## an O vacancy in amorphous In-W oxide (In:W = 5:1)
r²SCAN results
remark: a learned potential made the glass; probably too shallow; leaves out levels buried in the valence band
inter-site standard deviation of the occupied defect-state Kohn-Sham eigenvalue, charge 0: 0.32 eV

## O-vacancy defect in a-In-W-Zn-O of metal composition In:W:Zn = 3:1:2 (atomic)
HSE results
remark: a learned potential made the glass; probably too shallow; leaves out levels buried in the valence band; some of its traps are shallow in r2SCAN, and may ionise in a larger cell
inter-site standard deviation of the occupied defect-state Kohn-Sham eigenvalue, charge 0: 0.52 eV